Computed values

## SrZnC2O6 (R-3, rhombohedral)
r²SCAN+D3(BJ) results
m_e*: 0.93 m0

## K3Na6As2P (Immm), +3% biaxial strain in the (010) plane, other dimensions held
r²SCAN-L results
calculated band-gap energy: 0.82 eV

## CaInP (P3m1)
PBEsol results
hole conductivity effective mass (directional harmonic mean): 0.259 m0
Hill-averaged shear modulus G_H: 27.73 GPa
Hill Young's modulus E_H: 69.08 GPa
single-crystal elastic constant C11: 94.89 GPa
single-crystal elastic constant C12: 27.63 GPa

## KIF6 (R-3, rhombohedral)
SevenNet-0 (machine-learned potential) results
remark: doubtful
formation energy from the elements: -1.91 eV atom⁻¹